{"compound": "MoSTe on GaSe", "method": "r2SCAN+rVV10 with HSE06 band edges", "band offset CBM(top layer) − CBM(bottom layer) [eV]": 0.047}